Calculated properties

- O vacancy with Mg in place of Hf beside it near the interface of monoclinic HfO2(001) on amorphous SiO2, 0.7 Å from interface 1, on the monoclinic HfO2 side: r2SCAN meta-GGA (remark: one site in one model; shallow levels aren't counted) stable charge with the Fermi level at the VBM of monoclinic HfO2 0.00 e, stable charge with the Fermi level at the CBM of monoclinic HfO2 -1 e